Simulation summary

| Compound | Symmetry | System | Method | Remark | Result | measured |
|---|---|---|---|---|---|---|
| MoNbS3Se | Pm | - | r²SCAN+rVV10 | - | calculated density 5.220 g/cc; average nearest-neighbor distance 2.441 Å; cell length a 5.722 Å; unit-cell parameter b 3.299 Å; length of lattice vector c 6.416 Å; interaxial angle β in the conventional cell 107.0 ° | - |
| cubic Ba2BiTaO6 | Fm-3m | -0.75% uniaxial strain along [001] | DFT (PBE) | - | calculated density 7.774 g/cc; average nearest-neighbor distance 2.243 Å; minimum first-shell distance around Bi 2.313 Å; distance from Bi to its farthest first-shell neighbor 2.339 Å; average transverse strain 0.157 % | - |
| tetragonal potassium gold rhenium oxide KAuRe2O8 | I-4 | - | DFT (PBEsol) | - | calculated density 6.819 g/cc; average nearest-neighbor distance 1.880 Å; cell length a 5.542 Å; length of lattice vector c 11.68 Å; average distance from the K site to its 4 nearest neighbors 2.627 Å | - |
| hexagonal vanadium selenide VSe | P63/mmc | - | DFT (PBE) | not the ground state | calculated density 6.067 g/cc; average nearest-neighbor distance 2.612 Å; cell length a 3.757 Å; length of lattice vector c 5.817 Å; average distance from the Se site to its 6 nearest neighbors 2.612 Å | a = 3.58, c = 5.98 Å (NiAs type) |
| orthorhombic titanium molybdenum nitride TiMoN2 | Pmma | - | DFT (PBEsol) | - | calculated density 7.414 g/cc; average nearest-neighbor distance 2.137 Å | - |
| orthorhombic Al-Cu compound AlCu | Imma | - | DFT (PBE) | - | calculated density 5.463 g/cc; average nearest-neighbor distance 2.588 Å; cell length a 5.526 Å; unit-cell parameter b 7.696 Å; length of lattice vector c 5.177 Å | AlCu (body-centered orthorhombic): density = 5.13 g/cm³ |
| tetragonal Al-Au compound Al2Au | I4/mcm | - | DFT (PBEsol) | - | calculated density 8.089 g/cc; average nearest-neighbor distance 2.647 Å; cell length a 6.211 Å; average distance from the Au site to its 10 nearest neighbors 2.707 Å | Al2Au (fcc, Fm-3m): density = 7.71 g/cm³ (X-ray density from lattice constant) |
| In2GaAlP4 | R3m | - | r2SCAN meta-GGA | - | calculated density 4.074 g/cc; average nearest-neighbor distance 2.409 Å; cell length a 4.014 Å; length of lattice vector c 39.46 Å; average distance from the P site to its 4 nearest neighbors 2.462 Å | - |